| Formula | Space group | Method | Remark | Bare electronic contribution to r13 [pm/V] |
|---|---|---|---|---|
| N8Si6Sr | Imm2, orthorhombic | r²SCAN | signs depend on the cell's orientation | -0.13 |